Simulation summary

ScCuPb (space group P6_3mc, #186) by r²SCAN → crystal density 8.72 g/cc, energy relative to competing phases 30 meV atom⁻¹, cohesive energy of the solid 3.97 eV atom⁻¹, density of states at the Fermi level 0.16 per eV per atom
Pb8Te (space group I4/mmm, #139) by r2SCAN+rVV10 → crystal density 10.81 g/cc, energy relative to competing phases 98 meV atom⁻¹, cohesive energy of the solid 3.05 eV atom⁻¹, density of states at the Fermi level 0.51 per eV per atom
CaB2C6 (space group Amm2, #38) by r²SCAN → crystal density 2.16 g/cc, energy relative to competing phases 49 meV atom⁻¹, cohesive energy of the solid 6.88 eV atom⁻¹
Na6Ge2Se7 (space group C2/c, #15) by r2SCAN+rVV10 → crystal density 3.59 g/cc, energy relative to competing phases -6 meV atom⁻¹, cohesive energy of the solid 3.24 eV atom⁻¹
3C-SiC (space group F-43m) by r²SCAN → crystal density 3.22 g/cc, energy relative to competing phases -299 meV atom⁻¹, cohesive energy of the solid 6.44 eV atom⁻¹; vs expt.: density 3.2 g/cm³ (3C, 300 K), cohesive energy 6.34 eV per atom (β (cubic))
La32SiN31 (space group Pm-3m) by r²SCAN → crystal density 6.72 g/cc, energy relative to competing phases 59 meV atom⁻¹, cohesive energy of the solid 5.81 eV atom⁻¹, density of states at the Fermi level 0.17 per eV per atom
TiV3C4 (space group Pm-3m, #221), no spin by r²SCAN → crystal density 5.62 g/cc, cohesive energy of the solid 6.78 eV atom⁻¹, density of states at the Fermi level 0.492 per eV per atom
FeAlSi2 (space group Cmcm) by r²SCAN → crystal density 4.51 g/cc, energy relative to competing phases 68 meV atom⁻¹, cohesive energy of the solid 4.56 eV atom⁻¹, density of states at the Fermi level 0.37 per eV per atom
CsCuPtSe5 (space group P2_1/m, #11) by r2SCAN+rVV10 → crystal density 6.20 g/cc, energy relative to competing phases 53 meV atom⁻¹, cohesive energy of the solid 3.56 eV atom⁻¹
Ag2HgSiSeS3 (space group Cm, #8) by r2SCAN+rVV10 → crystal density 5.68 g/cc, energy relative to competing phases 35 meV atom⁻¹, cohesive energy of the solid 3.35 eV atom⁻¹
U2Pt2In (space group P4_2/mnm, #136), no spin by r²SCAN → crystal density 15.43 g/cc, cohesive energy of the solid 5.50 eV atom⁻¹, density of states at the Fermi level 1.592 per eV per atom
LuIn (space group Pm-3m) by r2SCAN+rVV10 → crystal density 9.90 g/cc, energy relative to competing phases 26 meV atom⁻¹, cohesive energy of the solid 4.11 eV atom⁻¹, density of states at the Fermi level 0.51 per eV per atom
Na2Au3Zn (space group R-3m, #166) by r2SCAN+rVV10 → crystal density 10.29 g/cc, energy relative to competing phases -38 meV atom⁻¹, cohesive energy of the solid 2.91 eV atom⁻¹, density of states at the Fermi level 0.24 per eV per atom
ZrTe8Se7O32 (space group P1, #1), no spin by r2SCANh → crystal density 4.68 g/cc
ThCu3 (space group Cmcm) by r²SCAN → crystal density 10.36 g/cc, energy relative to competing phases 10 meV atom⁻¹, cohesive energy of the solid 4.55 eV atom⁻¹, density of states at the Fermi level 0.57 per eV per atom
Mn16O3SeF24 (space group I222, #23) by r2SCAN+U → crystal density 4.36 g/cc, energy relative to competing phases 30 meV atom⁻¹